Compound	Symmetry	System	Method	Remark	Work function [eV]
intermetallic FeRh2In	Fm-3m	(110) surface, 8.7 Å thin film	HSE12s	-	4.42
intermetallic CaPtAl	P-62m	(10-10) surface, 11.8 Å thin film	MS1	-	2.56
Pd3Te2 (palladium telluride)	Ibam	(010) surface, 21.9 Å thin film	HSE12	-	4.88
HfCoSi (hafnium cobalt silicide)	I4/mmm	(100) surface, 5.5 Å thin film	mBEEF	-	4.21
Ta2SnSe4 (tantalum tin selenide)	Imm2	(100) surface, 8.5 Å thin film	PBEsol	-	4.22
W3Cr	Fm-3m	(110) surface, 8.7 Å film	r2SCAN+rVV10	-	4.97
intermetallic Pt2Cu	-	(0001)-oriented slab, t ≈ 13 Å, outermost Pt atoms replaced with Au	r²SCAN	doubtful	4.96
Cu6Al	R-3m	(11-20) surface, 6.5 Å film	r²SCAN	-	4.36
CuS2 (copper sulfide)	R-3m	(11-20) surface, 12.7 Å thin film	r²SCAN	-	5.18
intermetallic Co2Pt	Pnma	(100) surface, 5.1 Å thin film	LDA	-	4.93
intermetallic BaCaZn	-	(110)-oriented slab, t ≈ 11 Å, outermost Ba atoms replaced with Sr	PBEsol	-	2.82
intermetallic Mg4AgIn5	P4/mmm	(110) surface, 9.1 Å thin film	PBEsol	-	4.05